Simulation summary

At the DFT (r2SCAN) level, dissolved Na in HfN in Fm-3m (rich limits set by the pure elements or spontaneous vacancies, ignoring other compounds) (remark: this method missed its lab check) shows an equilibrium activation energy for diffusion by the Hf vacancy mechanism, relative to its most stable site (Hf-rich limit) of 5.07 eV and a N-rich equilibrium activation enthalpy of diffusion via V_Hf, with its most stable site as the zero of energy of 4.19 eV.

According to optB86b-vdW on r2SCAN geometries, dissolved Cu in HfB2 in P6/mmm (rich limits set by the pure elements or spontaneous vacancies, ignoring other compounds) (remark: the same calculation in r2SCAN missed its lab check; may not be converged with the cell's size; this route is in doubt) has an equilibrium activation energy for diffusion by the Hf vacancy mechanism, relative to its most stable site (Hf-rich limit) of 13.18 eV and a B-rich equilibrium activation enthalpy of diffusion via V_Hf, with its most stable site as the zero of energy of 6.22 eV.